DFT results

Within PBE, K4BeP2 in R-3m is found to have a heat of formation of -0.40 eV atom⁻¹.

Within r2SCAN, ScRh3B in P63/mmc (without spin polarization) is found to have a heat of formation of -0.64 eV atom⁻¹.

Within PBE, Ta4Co in P213 is found to have a heat of formation of -0.06 eV atom⁻¹.

Fr2CsYBr6 in I4/m was studied in r2SCAN+rVV10, where its heat of formation equals -2.09 eV atom⁻¹.

Within PBEsol, Ti2Rh2SnSb in I-42d is found to have a heat of formation of -0.70 eV atom⁻¹.

RbMn2Cl2F5 in I4/mmm was studied in r2SCAN, where its heat of formation equals -2.43 eV atom⁻¹.

H4SeO3Cl2 in P1 was studied in r2SCAN+D4, where its heat of formation equals -0.84 eV atom⁻¹.

Within HSE06, HfZrI6 in P31m is found to have a heat of formation of -1.09 eV atom⁻¹.

Fe3Te in P4/nmm was studied in r2SCAN+rVV10, where its heat of formation equals 0.04 eV atom⁻¹.

Sn2ClF7 in P-4m2 was studied in r2SCAN+rVV10, where its heat of formation equals -2.47 eV atom⁻¹.

Within r2SCAN, NaCu2O2 in Pnma is found to have a heat of formation of -1.00 eV atom⁻¹.

NaTl2Bi in P42/mmc was studied in r2SCAN, where its heat of formation equals -0.20 eV atom⁻¹.